Calculations on the yttrium scandium indium nitride YSc2InN4 (P-42m) with PET-MAD-S 1.6 (machine-learned potential) yield a V/N of 15.7 A^3/atom.

With HSE03, we obtain for the neodymium gold zinc silicide Nd2AuZnSi2 (P-6m2) (under 2 GPa pressure) (remark: doubtful: the run may have ended in a false, metastable or unconverged electronic or spin state) a V/N of 22.4 A^3/atom.

Calculations on HfSiC2 (P63mc) with TPSS yield a V/N of 13.2 A^3/atom.

Calculations on Sc2InO (R-3m) with SevenNet-0 (machine-learned potential) (remark: doubtful: it relaxed to a cell whose proportions differ from the given one's by over 8%) yield a V/N of 16.7 A^3/atom.